Calculated properties

rev-vdW-DF2 predicts that Ru(cyclo[CH2CHCHCHCHCH])(CO)3 adsorbed on Ru(0001) precovered with 7.5 CO per nm² (in-plane cell area 1.59 nm²) (remark: this method missed its lab check on clean surfaces) has a formation energy (reference phases: Ru(s), CH₄(g), H₂O(g), H₂(g)) of 9.32 eV.